Within DFT-PBEsol, the (110) surface plane of sphalerite (ZnS) (film thickness 11.4 Å) is found to have a surface energy γ of 0.53 J/m².
The (001) surface plane of ZrTi2N3 (zirconium titanium nitride) (Immm) (film thickness 9.3 Å) was studied in DFT-PBEsol (remark: doubtful: it includes the strain energy of another functional's geometry), where its surface energy γ equals 2.95 J/m².
Within DFT (r2SCAN), the (311) surface of SrB6 (Pm-3m) (6.3 Å film) is found to have a surface energy γ of 2.51 J/m².
In the lab, Cu (Fm-3m) shows a mean surface energy of 1.67 J/m². The (110) surface plane of Cu (Fm-3m) (film thickness 3.8 Å) was studied in WC (remark: doubtful: it includes the strain energy of another functional's geometry), where its surface energy γ equals 1.90 J/m².
Within WC, the (110) surface of ScGaAl2P4 (P4/mmm) (10.3 Å film) (remark: doubtful: it includes the strain energy of another functional's geometry) is found to have a surface energy γ of 0.64 J/m².
When MgO (Fm-3m) is measured, the mean surface energy is 1.04 J/m² (total surface energy, extrapolated to 0 K, heat of solution). The (10-10) surface plane of wurtzite MgO (P63mc) (film thickness 8.6 Å) was studied in SevenNet-0+D3(BJ) (machine-learned potential), where its surface energy γ equals 1.62 J/m².
The (10-11) surface of PtNi2 (P-3m1) (6.4 Å film) was studied in EAM (force field), where its surface energy γ equals 2.37 J/m².
The (010) surface plane of CdHg2Te3 (cadmium mercury telluride) (Imm2) (film thickness 6.9 Å) was studied in DFT-PBEsol, where its surface energy γ equals 0.20 J/m².
Within PBE+D3(BJ), the (11-20) surface of Cd2SSe (P3m1) (4.3 Å film) (remark: doubtful: it includes the strain energy of another functional's geometry) is found to have a surface energy γ of 0.40 J/m².
The (0001) surface plane of InGaO3 (indium gallium oxide) (R-3) (film thickness 9.4 Å) was studied in SevenNet-l3i5 (machine-learned potential), where its surface energy γ equals 0.96 J/m².
In the lab, Ag (Fm-3m) shows a mean surface energy of 1.14 J/m². The (0001) surface plane of hcp Ag (P63/mmc) (film thickness 7.1 Å) was studied in DFT (LDA) (remark: doubtful: it includes the strain energy of another functional's geometry), where its surface energy γ equals 1.20 J/m².
When ZrO2 (monoclinic, P21/c) is measured, the mean surface energy is 1.9 J/m² (surface enthalpy, derived from calorimetric data). The (100) surface plane of polar orthorhombic ZrO2 (film thickness 10.5 Å) was studied in PW91 (remark: doubtful: it includes the strain energy of another functional's geometry), where its surface energy γ equals 1.24 J/m².
The (111) surface plane of fcc Sc (film thickness 5.4 Å) was studied in DFT-PBEsol (remark: doubtful: it includes the strain energy of another functional's geometry), where its surface energy γ equals 1.20 J/m².
The (11-20) surface plane of YAlO3 (yttrium aluminum oxide) (R-3c) (film thickness 10.5 Å) was studied in DFT-PBEsol, where its surface energy γ equals 1.43 J/m².
Within SevenNet-l3i5 (machine-learned potential), the (001) surface plane of NaCl-type CaSe (film thickness 8.9 Å) is found to have a surface energy γ of 0.35 J/m².
The (11-20) surface plane of WC-type MoP (film thickness 4.8 Å) was studied in PET-OMat-S (machine-learned potential), where its surface energy γ equals 2.17 J/m².